* hexagonal Mn3Cu4Ge2 (space group P-62m): r2SCAN plasma energy ħω_p 3.90 eV, rms band velocity at the Fermi level 5.75 ×10⁵ m/s, product of electrical resistivity ρ and carrier mean free path λ 20.0 ×10⁻¹⁶ Ω m², smallest principal plasma frequency 3.69 eV, highest plasma frequency ωp in any direction 4.30 eV, ρλ product along the best axis 17.1 ×10⁻¹⁶ Ω m²